Calculated properties

r²SCAN predicts that a Zn atom (bonded to 4 O; 3.08 Å from the defect) at an O vacancy (charge 0; the missing O was bonded to 1 In and 3 Zn; nearest metals Zn at 1.6 Å, Zn at 1.7 Å, In at 2.2 Å, Zn at 2.6 Å and Zn at 3.1 Å) in a-In-Zn-O (cation ratio In:Zn = 1:5) (remark: not checked against measurements; a learned potential made the glass; with the core hole its sign may differ) has a Zn 1s binding energy shift without final-state effects, relative to the Zn average in the defect-free film of 0.14 eV and a Zn 1s binding energy shift in the initial-state approximation, relative to the same atom without the defect of 0.00 eV.
PBE0-D3(BJ)//ωB97X-D3(BJ) predicts that the EI fragmentation Ru(CO)3(OH2) + e⁻ → [H2O]⁺ + Ru(CO)3 + 2e⁻ (gas phase) (remark: not checked against measurements) has a 0 K thermochemical threshold energy of 13.34 eV.
ωB97M-V//ωB97X-D3(BJ) predicts that the gas-phase dissociation SnMe(SiH3)⁺ (rearranged) → SnMe⁺ + SiH3 (remark: not checked against measurements) has a dissociation energy at 0 K of 1.90 eV.
LAK on r2SCAN geometries gives interstitial H (charge 0; as H on metal; nearest metals Zn at 1.7 Å, In at 2.1 Å, Zn at 3.0 Å, Zn at 3.3 Å and In at 3.4 Å) in amorphous In-Zn oxide (In:Zn = 2:1) (remark: not checked against measurements; a learned potential made the glass; the structure isn't a minimum in HSE06; this form is never the stable one in HSE06) an In, Ga and H hyperfine-induced ESR width (SD of the full spectrum about its centre) of 25.9 mT, an RMS field spread σB of the whole In, Ga and H EPR hyperfine pattern about its center of gravity (largest single-nucleus contribution excluded) of 14.6 mT and a spin-density participation ratio normalised to a cell of about 170 atoms of 0.044.
r2SCAN with semicore states gives a Zn atom (bonded to 4 O at 1.94 to 2.12 Å) in low-density amorphous InGaZnO4 (4.75 g/cm³) (undefected host, quenched structure no. 5) (remark: such values missed their lab check; a learned potential made the glass) a ⁶⁷Zn C_Q of 25.1 MHz.
r2SCAN+rVV10 gives NbCl5 on clean monoclinic ZrO2(-111) (molecular adsorbate, areal density 0.75 nm⁻²) (remark: not checked against measurements) an E_ads (negative for stable adsorption) of -3.36 eV.
optB88-vdW//r2SCAN+rVV10 predicts that the reaction GaCl3 → GaCl2* + Cl* at a full inhibitor layer of butanethiol (bound by BuSH → C4H9S* + ½ H2; 5.9 per nm²) on bare Mo(110) slab (supercell area of 1.54 nm²) (remark: not checked against measurements; other bonds change too; the inhibitors move aside, over an unknown barrier; the top may be a constrained point on the way into the layer) has a saddle-point energy relative to the isolated reactants of 1.16 eV.
RPBE at r2SCAN's lattice gives Ge on Si's site next to interstitial H in beta-Si3N4 (space group P63/m) (charge -1, Cs symmetry, local vibrational mode: the highest of 2, mainly a stretch of N-H) a vibrational frequency in the harmonic approximation of 3466 cm^-1.
ωB97M-V//ωB97X-D3(BJ) gives the gas-phase dissociative electron attachment e⁻ + CFBrI2 → CFBrI⁻ + I (remark: not checked against measurements) a 0 K thermochemical threshold energy of -0.62 eV.
RPBE//rev-vdW-DF2 predicts that the surface reaction CHCHCHC(a) → CHCHC(a) + CH(a) on NiSi(010) terminated by both Ni and Si atoms (cell with b < a < c) (remark: the surface itself rearranges) has a barrier height from the adsorbed reactant to the transition state of 1.83 eV.
r²SCAN gives a defect pair of an oxygen-on-arsenic substitution and a boron-on-gallium substitution (OAs–BGa) in GaAs (most stable configuration of each charge state) a (1+/1−) transition level above the valence band of 0.42 eV, a linear pressure coefficient of ε(+1/-1) − E_VBM of -61 meV/GPa and a d(EC − ET)/dp, +1/-1 level of 171 meV/GPa.
r2SCAN on HSE06 geometries predicts that O on C's site next to a vacancy of Si in 3C-SiC (space group F-43m) (3C polytype, charge +1, spin 3/2, about C3v symmetry, nucleus: O with 3 Si at 1.84 to 1.85 Å, part of the defect, 3.5 Å from the atom with the most spin) (remark: a state with opposed spins is lower; not HSE06's ground state) has an e²qQ/h for ¹⁷O of 6.36 MHz and a local spin population from Voronoi analysis of 0.024 electrons.
binary-encounter-Bethe (BEB) theory on Hartree-Fock orbitals with an ωB97M-V threshold predicts that gaseous MoO2Br (name: bromodioxomolybdenum) (remark: not checked against measurements; Hartree-Fock's electronic state may differ from DFT's) has an electron collisional ionisation rate coefficient in a Maxwellian plasma with kT_e = 2 eV of 1.8e-16 m³/s, an electron collisional ionisation rate coefficient in a Maxwellian plasma with kT_e = 3 eV of 1.6e-15 m³/s, an electron collisional ionisation rate coefficient in a Maxwellian plasma with kT_e = 5 eV of 1.2e-14 m³/s and an electron collisional ionisation rate coefficient in a Maxwellian plasma with kT_e = 10 eV of 6.4e-14 m³/s.
HSE06 on r2SCAN geometries gives an O atom (neighbours In at 2.11 Å (which has 5 O), In at 2.14 Å (5 O), In at 2.14 Å (5 O); 2.38 Å from the defect) at an O vacancy (charge +1; the missing O was bonded to 3 In and 1 Zn; nearest metals Zn at 1.8 Å, In at 2.1 Å, In at 2.2 Å, In at 2.8 Å and Zn at 3.0 Å) in amorphous oxide with a metal composition of In:Ga:Zn = 5:1:3 (remark: a learned potential made the glass; it may ionize in a larger cell; this form is never the stable one in HSE06) an atomic s spin population ρs in the PAW sphere of 0.009 electrons and an α minus β p-electron population in the atom's PAW sphere of 0.030 electrons.
ωB97M-V//ωB97X-D3(BJ) predicts that the unimolecular dissociation pathway Zn(NH2)2⁻ → NH2⁻ + Zn(NH2) in vacuum (remark: not checked against measurements; the ion is at best metastable) has a dissociation energy at 0 K of 2.68 eV.
r2SCAN+rVV10 predicts that a top In atom (originally bonded to 5 O) carrying 1 CF3COO (the surface has 1 H on its O atoms) on bare bixbyite In2O3(111) (1.78 nm² cell) (remark: a state may be metastable) has a net Bader charge on the In atom of 1.98 e, a total Bader charge on the ligands of -0.79 e, a distance the In atom is displaced outwards of 0.11 Å, a d_min(In–surface) of 2.10 Å and a number of remaining In–surface bonds of 5.